compound & space group & method & energy of mixing from Cs3K2AuBi2 and Cs3K2AgBi2 in the R-3m structure [meV/atom] & hole mass (harmonic mean over directions) [m_e] \\
\hline
monoclinic Cs6K4AgAuBi4 & C2/m, no. 12 & DFT-PBEsol & -0.223 & 0.921 \\